Ti3Nb2Al2C3 (space group R3m), neutral C vacancy (site 2 of 3), 40-atom cell by mTASK -> electronic density of states near the Fermi level (within about 0.4 eV) 0.350 states/eV per atom
tetragonal TiIr2In (space group P4/mmm, tetragonal), N_i^{0}, 32 atoms per supercell by HSE -> electronic density of states near the Fermi level (within about 0.4 eV) 0.295 states/eV per atom
Nb2W2S5Te3 (space group P3m1), neutral Te-on-S antisite (site 5 of 5), 36-atom cell by optB88-vdW -> electronic density of states near the Fermi level (within about 0.4 eV) 0.467 states/eV per atom
orthorhombic Y3AsS2 (space group Immm, orthorhombic) by HSE -> electronic density of states near the Fermi level (within about 0.4 eV) 0.322 states/eV per atom
rhombohedral Hf2Zr2MoC5 (space group R3m, rhombohedral), Mo_Zr^{0} (site 2 of 2), 30 atoms per supercell by MS-B86bl -> electronic density of states near the Fermi level (within about 0.4 eV) 0.272 states/eV per atom
monoclinic MnAl10Au2 (space group C2/m, monoclinic), widely separated impurity pair by r²SCAN -> electronic density of states near the Fermi level (within about 0.4 eV) 0.373 states/eV per atom, degree of spin polarisation around E_F -28.34 %, cell spin magnetic moment 2.379 μB, largest atomic spin magnetic moment 2.706 μB
orthorhombic Ca2MgNi2O6 (space group Amm2, orthorhombic) by GGA-PBEsol -> electronic density of states near the Fermi level (within about 0.4 eV) 0.385 states/eV per atom, degree of spin polarisation around E_F 12.08 %, largest atomic spin magnetic moment 0.640 μB
monoclinic Co3In2O8 (space group C2/m, monoclinic) by r2SCAN+rVV10 -> electronic density of states near the Fermi level (within about 0.4 eV) 0.431 states/eV per atom, degree of spin polarisation around E_F -52.06 %, largest atomic spin magnetic moment 0.327 μB
monoclinic Ti10VSb5 (space group C2, monoclinic) by HSE -> electronic density of states near the Fermi level (within about 0.4 eV) 0.619 states/eV per atom
monoclinic Sb3AsTe3 (space group C2/m, monoclinic), Te_Sb^{0} (site 3 of 3), 42 atoms per supercell by r2SCAN+D3(BJ)+SOC -> electronic density of states near the Fermi level (within about 0.4 eV) 0.226 states/eV per atom
pašavaite (Pd3Pb2Te2), Pt_Pd (9-fold site), sublattice concentration 1/12 by r²SCAN -> electronic density of states near the Fermi level (within about 0.4 eV) 0.301 states/eV per atom
tetragonal Ca2Ag5Zn2 (space group P4/mmm, tetragonal), Ga_Zn, sublattice concentration 1/8 by r²SCAN -> electronic density of states near the Fermi level (within about 0.4 eV) 0.365 states/eV per atom
BaIrPtGa2 (space group P4/nmm), neutral Pt-on-Ir antisite, 30-atom cell by HSEsol -> electronic density of states near the Fermi level (within about 0.4 eV) 0.358 states/eV per atom
Hf6CN (space group P-31c), Cl substituting for C, 25% Cl by HSE -> electronic density of states near the Fermi level (within about 0.4 eV) 0.419 states/eV per atom
monoclinic TaW3SSe7 (space group Pm, monoclinic), V_Se^{0} (site 1 of 7), 24 atoms per supercell by r2SCAN+rVV10 -> electronic density of states near the Fermi level (within about 0.4 eV) 0.315 states/eV per atom
tetragonal TiMnCu4Ga2 (space group P4/mmm, tetragonal), Hf_Ti, sublattice concentration 1/4 by r²SCAN -> electronic density of states near the Fermi level (within about 0.4 eV) 0.324 states/eV per atom, degree of spin polarisation around E_F 9.84 %, cell spin magnetic moment 16.47 μB, largest atomic spin magnetic moment 3.958 μB